Simulation summary

DFT (LDA) gives P42/nmc tetragonal Hf0.5Zr0.5O2 containing 12.5% lutetium and 12.5% niobium on the metal sites (stress-free, one quasi-random Hf12Zr12Lu4Nb4O64 cell) (remark: the same calculation in r2SCAN+rVV10 missed its lab check) a relative energy with respect to the ferroelectric Pca2_1 phase of 6.3 meV per formula unit. HSE06-D3//r²SCAN+rVV10 predicts that 3-hexyne adsorbed on β-Si3N4(0001) with 6.0 F and 6.0 NH per nm² (coverage 0.67 per nm², intact) (remark: not checked against measurements) has an E_ads (negative for stable adsorption) of -0.54 eV. DFT-r2SCAN predicts that H at the coincidence interface of Mo(110) with N-terminated WC-type TaN(0001) (most stable site, one solute atom per 1.05 nm², matched at 15:14 surface cells, rotated by 0.4°, TaN strained by 1.4% and -0.7%) (remark: an idealized interface, with no sites tried inside the TaN) has a distance between the hydrogen solute and its closest molybdenum neighbor of 1.98 Å, a Bader charge of the H solute of -0.53 e and a volume of the Voronoi polyhedron around the H solute of 8.9 Å3. ωB97X-D3(BJ) predicts that gas-phase ligand exchange between WF6 and TiCl4 to form WClF5 and TiCl3F has an entropy of reaction at 298 K and 1 bar of 26.5 J/(mol K) and a zero-point energy correction to the reaction enthalpy of -0.4 kJ mol⁻¹.